crystal  space group  system  functional  remark  result
Si5CGe4  Imm2  +1.5% biaxial strain in the (001) plane, other dimensions held  MACE-MPA-0 (machine-learned potential)  -  strain-induced change in total energy 3.987 meV per atom; ⟨σ$_∥$⟩ (tension positive) 2.133 GPa
WMoN2  P-3m1  +1% biaxial strain in the (0001) plane  PET-OMat-S (machine-learned potential)  -  strain-induced change in total energy 4.136 meV per atom; ⟨σ$_∥$⟩ (tension positive) 6.414 GPa
trigonal MgGeN$_2$  #156  (0001) plane strained biaxially by +1.6%, remaining dimensions unchanged  PET-MAD-S 1.6 (machine-learned potential)  -  strain-induced change in total energy 6.472 meV per atom; ⟨σ$_∥$⟩ (tension positive) 5.230 GPa
monoclinic Ge$_2$BiSbS$_5$  #8  -1.5% axial strain along [001] at fixed cross-section  r2SCAN  -  strain-induced change in total energy 1.376 meV per atom; uniaxial normal stress (compression negative) -1.103 GPa
monoclinic Li$_2$CoRhO$_4$  #12  under biaxial strain of -0.5% in the (100) plane  PET-OMat-S (machine-learned potential)  -  strain-induced change in total energy 0.482 meV per atom; ⟨σ$_∥$⟩ (tension positive) -1.690 GPa
orthorhombic TiNbGa$_2$  #47  under biaxial strain of -1.5% in the (001) plane  SevenNet-l3i5 (machine-learned potential)  -  strain-induced change in total energy 3.368 meV per atom; ⟨σ$_∥$⟩ (tension positive) -2.228 GPa
alpha-NaS  -  +3% [11$\bar{2}$0] uniaxial strain  LDA  doubtful: it includes the strain energy of another functional's geometry  strain-induced change in total energy 5.798 meV per atom
trigonal ordered Mg$_{0.25}$Hg$_{0.375}$Zn$_{0.375}$S  #156  under biaxial strain of -1% in the (0001) plane  MACE-MPA-0 (machine-learned potential)  -  strain-induced change in total energy 1.447 meV per atom; ⟨σ$_∥$⟩ (tension positive) -1.001 GPa
rhombohedral CdInAlO$_4$  #160  -1% [11$\bar{2}$0] uniaxial strain  PBEsol  -  strain-induced change in total energy 0.537 meV per atom; uniaxial normal stress (compression negative) -1.400 GPa
monoclinic AgCuAl$_3$  #10  -0.5% [100] uniaxial strain  PET-OMat-S (machine-learned potential)  -  strain-induced change in total energy 0.165 meV per atom; uniaxial normal stress (compression negative) -0.538 GPa
monoclinic ordered Zn$_{0.5}$Hg$_{0.5}$Se$_{0.75}$Te$_{0.25}$  #6  -2.4% [100] uniaxial strain  Stillinger-Weber (force field)  -  strain-induced change in total energy 3.339 meV per atom; uniaxial normal stress (compression negative) -1.621 GPa
tetragonal NiAgCu$_2$  #119  +1.2% [110] uniaxial strain  PET-MAD-S 1.6 (machine-learned potential)  -  strain-induced change in total energy 0.727 meV per atom; uniaxial normal stress (compression negative) 1.579 GPa
VSe2  -  sheet, +1.5% uniaxial strain along a shortest lattice vector  MACE-MPA-0 (machine-learned potential)  -  strain-induced change in total energy 1.257 meV per atom; in-plane uniaxial stress (+ tensile, − compressive) 0.817 N/m
rhombohedral K$_4$ZnP$_2$  #166  shear strain of +1.5% between the [0001] and [1$\bar{1}$00] directions  PBE  -  strain-induced change in total energy 0.126 meV per atom; shear stress 0.076 GPa
trigonal InGaAlP$_3$  #156  under biaxial strain of -2% in the (0001) plane  PET-OMat-S (machine-learned potential)  -  strain-induced change in total energy 9.031 meV per atom; ⟨σ$_∥$⟩ (tension positive) -3.294 GPa
chalcopyrite CuInSe$_2$  #122  (110) plane strained biaxially by +1%, remaining dimensions unchanged  PET-OMAD-S (machine-learned potential)  -  strain-induced change in total energy 2.021 meV per atom; ⟨σ$_∥$⟩ (tension positive) 1.310 GPa